Calculated properties

crystal & symmetry & case & theory & remark & result \\
\hline
*NH$_2$NH → *NH$_2$N + *H over Rh(211) & - & - & optB88-vdW//rev-vdW-DF2 & the same calculation in rev-vdW-DF2 missed its lab check & activation energy (E$_a$) relative to the adsorbed reactant state 1.21 eV \\
monoclinic ordered Ga$_{0.125}$Al$_{0.875}$N & #8 & Ni substituting for Al, ordered-alloy cell, site 2a, N coordination number 4, mean interatomic distance to these N atoms 1.90 Å & r2SCAN with HSE06 band edges & such peaks were too low in GaN; this method missed its lab check on levels & vertical emission energy for radiative electron capture by the 0 state 2.09 eV \\
a-InGaZnO (In:Ga:Zn = 1:4:1) & - & O atom (bonded to 1 In and 2 Ga at 1.85 to 2.03 Å), quenched sample no. 1, free of defects & r²SCAN & such values missed their lab check; a learned potential made the glass & NQCC C_Q for ¹⁷O 5.33 MHz; electric-field-gradient (EFG) asymmetry η 0.54 \\
clean Si(100)-p(2×2) with buckled dimers & - & Cl atom (bonded to Si of the surface) of reacted SiMeCl3 (split into CH3Cl2Si (on Si) and Cl (on Si)), adsorbed at an areal density of 0.85/nm² & HSE06 ΔSCF on r2SCAN+rVV10 geometries & its lab check passed, but had no case like this; other products may be lower & E$_B$(Cl 2p3/2) (adsorbate-free surface E$_{vac}$ = 0, calibrated to one experimental line) 204.03 eV \\
gas-phase dissociative electron attachment e⁻ + In(hfac) → In + hfac⁻ & - & hfac: hexafluoroacetylacetonato & PBE0-D3(BJ)//ωB97X-D3(BJ) & not checked against measurements & E$_{th}$ (thermochemical, 0 K) 0.21 eV \\
the gas-phase dissociation BMe2(NEtMe) → BMe2 + NEtMe & - & - & B2GP-PLYP-D3(BJ)//ωB97X-D3(BJ) & not checked against measurements & ΔE$_{diss}$(0 K) 5.20 eV \\
α-W & - & v$_\text{W}$-mediated Zn$_\text{W}$ diffusion, path: the lowest for long-range travel & r²SCAN & the same calculation in PBEsol missed its lab check & migration volume ΔV$_m$ = ∂E$_m$/∂P 1.1 Å³; rate of change of the diffusion barrier with equibiaxial tensile strain in the (110) plane, lowest value over orientations -82 meV/%; strain derivative of the migration barrier for biaxial strain in the (110) plane (tensile positive), maximum over orientations 35 meV/%; lowest (signed) strain coefficient of the migration energy among orientations, under uniaxial tension along [100] -12 meV/%; largest (most positive) strain coefficient of the migration energy among orientations, under uniaxial tension along [100] -7 meV/% \\
pristine monoclinic HfO$_2$($\bar{1}$11) slab after swapping 1.5 O atoms per nm² for 2 Cl atoms each & - & 1.31 nm² surface cell & r2SCAN+rVV10 & - & avg. Bader partial charge, added Cl on 2 Hf -0.70 e; mean Cl-Hf bond length for added Cl bonded to 2 Hf 2.663 Å \\
otherwise hydrogen-terminated Ge(110) surface & - & reaction SiH2Cl2(g) → SiHCl2* + H* (dissociative adsorption) at two bonded surface atoms (bare Ge and bare Ge), 1.36 nm² surface cell & r2SCAN+rVV10 & - & TS distance between the Si and Ge atoms that become bonded 2.69 Å; TS distance between the H and Ge atoms that become bonded 1.72 Å; R(Si-H) in the transition-state geometry, bond broken 1.71 Å; lower-bound estimate of the transition structure's imaginary frequency 133 1/cm \\
Ni(iPr-amd)2 adsorbed on Si-terminated NiSi2(111) & - & iPr-amd: N,N'-diisopropylacetamidinate & detailed balance with unit sticking on optB88-vdW//rev-vdW-DF2 & the same calculation in rev-vdW-DF2 missed its lab check on binding energies & log10(k$_d$/s⁻¹) for desorption at 200 °C -13.7; log10(k$_d$/s⁻¹) for desorption at 300 °C -7.6; log10(k$_d$/s⁻¹) for desorption at 400 °C -3.3 \\
Co(0001) (clean surface) & - & reaction [C4H7O]* + Ru(EtCp)2 → EtCp* + [C4H7O]Ru(EtCp)* (Ru(EtCp)2 = bis(ethylcyclopentadienyl)ruthenium) at a full inhibitor layer of butanal (bound by butanal → C4H7O* + ½ H2; 6.1 per nm²), surface cell area 1.47 nm², p = 10 Pa & transition-state theory on optB88-vdW//r2SCAN+rVV10 & not checked against measurements; a structure isn't fully relaxed; a surface atom is drawn up, over an unknown barrier; from a constrained structure, not a true saddle; with estimated vibrations & log10 of the first-order rate constant for reaction of the adsorbed species, in s⁻¹, at 250 °C -68.2 \\
hydrogenated amorphous silicon, with 10% H (modelled as H12Si108) & - & reaction Si-Si + H2O → Si-OH + H-Si of one molecule with one Si-Si bond, at one 2.45 Å bond picked for a low transition state, with the attacked Si bonded to 1 H and 3 Si, and the leaving Si to 4 Si at angles of 109°, 119° and 122° to the bond, in the product & r2SCAN+rVV10 & a learned potential made the glass & r(Si_attacked···Si_leaving) 3.99 Å; separation between the Si under attack and the incoming molecule's O 1.67 Å; separation between the incoming molecule's O and the transferred H 4.27 Å; d(Si_leaving–H_transferred) 1.49 Å \\
amorphous InGaZnO4 of low density (4.75 g/cm³) & - & Ga atom (neighbours O at 1.88, 1.90 and 1.92 Å; nearest metal Ga at 2.81 Å; 1.78 Å from the defect) with the most spin in its sphere at an O vacancy holding two H (charge +1; as H2; the missing O was bonded to 1 Ga and 2 Zn; nearest metals Ga at 1.8 Å, Zn at 2.6 Å, Zn at 2.8 Å, In at 3.1 Å and Ga at 3.7 Å) & r²SCAN & not checked against measurements; a learned potential made the glass; the structure isn't a minimum in HSE06; this method's Ga and In couplings were 30 to 70% too small in two measured radicals; the isotropic part lacks core polarization; this form is never the stable one in HSE06 & ⁶⁹Ga isotropic hyperfine coupling constant 2963 MHz; gallium-69 principal hyperfine value of least magnitude 2889 MHz; principal value of A(⁶⁹Ga) with the second-largest magnitude 2891 MHz; largest-magnitude ⁶⁹Ga A-tensor principal component 3109 MHz \\
dissociation of adsorbed SiCl$_4$ into adsorbed SiCl$_3$ and adsorbed Cl on the Si-terminated (021) surface of C49-TiSi$_2$ (indexed with a < c < b) & - & - & rev-vdW-DF2 & this method missed its lab check; DFT didn't follow the whole path & activation energy (E$_a$) relative to the adsorbed reactant state 0.52 eV; transition-state energy referenced to the vapor-phase reactant 0.17 eV \\
interstitial O$_2$ in an amorphous In–Ga–Zn oxide with atomic ratio In:Ga:Zn = 3:1:1 & - & Fermi energy at the conduction band edge, relative to gaseous O$_2$ & HSE06 (relaxed in HSE06) & a learned potential made the glass; not checked against measurements, and a related check on crystals missed; without dispersion & SD of E$_f$ over sites next to voids (q = 0) 0.31 eV; SD of E$_f$ over sites next to voids (q = -1) 0.35 eV; SD of E$_f$ over sites next to voids (q = -2) 0.32 eV \\
wurtzite Al0.67Sc0.33N with La on 8.33% of the cation sites & - & (0001) film at -2% biaxial strain, one quasi-random Al28Sc16La4N48 cell & LDA & the same calculation in r2SCAN+rVV10 missed its lab check & piezoelectric coupling coefficient k$_t$^2 13.5 % \\